Calculated properties

PET-MAD-S 1.6 (machine-learned potential) gives Mg₃Sc₄Al (P4/mmm, no. 123) a lowest zone-centre optic mode frequency (negative when imaginary) of 108.7 cm-1.
DFT (LDA) gives a neutral Se vacancy (site 2 of 4) in Cd7HgS4Se4 (P1) (32-atom cell, from the pure elements) an energy of formation of 2.60 eV.
DFT-r2SCAN predicts that Cs₂OsCl₅Br(100) surface (I4mm, no. 107) (10.9-Å-thick slab) has a magnetic moment per atom of 0.22 μB per atom.
DFT-r2SCAN predicts that Sc₈C₂N₃ (C2/m, no. 12) (remark: doubtful: the average over energy may be far from the value at the Fermi level itself, and can even change the other way) has a N(E) within ~0.4 eV of E_F of 0.413 states/eV per atom.
MACE-MPA-0 (machine-learned potential) gives HfTi2SiO8 (Cmm2) a lowest zone-centre optic mode frequency (negative when imaginary) of -70.55 cm-1.
WC gives GaBAl₃N₅ (Cm, no. 8) (remark: doubtful) a hole conductivity effective mass (directional harmonic mean) of 0.819 m₀.
DFT-PBEsol gives Ir2Rh7 (P-31m) a bulk elastic modulus of 317 GPa.
DFT-r2SCAN predicts that Au₅AgSb (P4/mmm, no. 123) has a cell length a of 4.079 Å and a lattice constant c of 8.283 Å.
DFT-HSE06 predicts that Mn₃Co₇(101) surface (P4/mmm, no. 123) (9.6-Å-thick slab) (remark: not the ground state; doubtful: it includes the strain energy of another functional's geometry) has a surface energy per unit area of 1.81 J/m2.
DFT-HSE06 gives Hf₂Ta₂C₃ (C2/m, no. 12) a N(E) within ~0.2 eV of E_F of 0.243 states/eV per atom.
PET-OMAD-S (machine-learned potential) predicts that a neutral Se-site vacancy (V_{Se}) in 2H-niobium(IV) selenide (24-site supercell, μ_Se at the Se-rich limit) (remark: doubtful: it includes the strain energy of another functional's geometry) has an energy of formation of 2.78 eV.
optPBE-vdW gives ScTiSi(001) surface (P4/nmm, no. 129) (14.3-Å-thick slab) a N(E) within ~0.2 eV of E_F of 0.837 states/eV per atom.
DFT-PBEsol gives the (110) surface of ErTl (Pm-3m) (10.6 Å film) a work function of 3.47 eV.
HSE12s gives Ba₂AgIn₃Sn₄ (P4̄m2, no. 115) a N(E) within ~0.4 eV of E_F of 0.308 states/eV per atom.
DFT-PBEsol predicts that CsLiTeBr₄Cl₂ (C2, no. 5) has a polycrystalline shear wave velocity of 1.130 km s⁻¹ and an elastic Debye temperature θ_D of 114.8 K.
DFT-PBEsol predicts that a neutral Na-site vacancy (V_{Na}) in ordered Cs₀.₅Na₀.₅C (Pbcm, no. 57) (32-atom supercell) has a calculated maximum gap around the Fermi energy of 3.240 eV and a calculated ε(lowest unoccupied) − ε(highest occupied) of 0.000 eV.
DFT-r2SCAN predicts that Pb substituting for Al (next to 10 Al, 1 Mo and 1 Ta) in TaMoCo3Al7 (P1) (1 in 21) has a substitution energy of 2.01 eV.
SOGGA11 predicts that Mg₆LaCu₂ (P4/mmm, no. 123) has a N(E) within ~0.4 eV of E_F of 0.582 states/eV per atom.
DFT-PBEsol gives a Na-for-Ta substitution (Na_{Ta}) in M'-yttrium orthotantalate (P2/c, no. 13) (dopant: Na, 25%) a net spin magnetisation per cell of 4 Bohr magnetons and a maximum site-projected spin moment of 0.482 Bohr magnetons.
mTASK gives Ca₂HfO₄ (Pbam, no. 55) a calculated minimum direct band gap of 5.949 eV.
rVV10 gives a neutral S interstitial in Sn4S5Te3 (P3m1) (36-atom cell, from the pure elements) an energy of formation of -0.13 eV.
DFT-PBEsol predicts that La₄InTe₃(100) surface (I4/mmm, no. 139) (6.4-Å-thick slab) has a surface energy per unit area of 0.56 J/m2.
WC predicts that a Pb-for-Al substitution (Pb_{Al}) (site 2 of 3) in ordered Ga₀.₆₂₅Al₀.₃₇₅As (R3m, no. 160) (1 in every 9 substituted) has a calculated ε(lowest unoccupied) − ε(highest occupied) of 0.000 eV.
optB86b-vdW predicts that CaPtGa(112̄0) surface (P6̄m2, no. 187) (10.7-Å-thick slab) has a work function of 3.79 eV.